{"formula": "InYO3", "sg": "Pm", "xc": "LDA", "remark": "doubtful: it includes the strain energy of another functional's geometry", "alloy formation enthalpy from the P21/m parent compounds Y2O3 and In2O3 [meV/atom]": 25.55}
{"formula": "Y7InO12", "sg": "Pm", "xc": "PBEsol", "remark": "doubtful: the cell and its end members may not have kept one structure", "alloy formation enthalpy from the P21/m parent compounds Y2O3 and In2O3 [meV/atom]": 14.71}